HSE06 ΔSCF on r²SCAN+rVV10 geometries predicts that a C atom (in a molecule with no bond to the surface; bonded to 3 H and C; one of 2 alike) of intact adsorbed 3-hexyne on trimethylsilylated α-cristobalite SiO2(101) (2.4 OSiMe3/nm², 2.4 OH/nm²) (adsorption density 0.61 nm⁻²) (remark: its lab check passed, but had no case like this; one of several forms of this termination; at best metastable, as a reacted form is lower) has a core-level C 1s binding energy (from the vacuum level of the adsorbate-free surface, calibrated to one measured line) of 289.51 eV.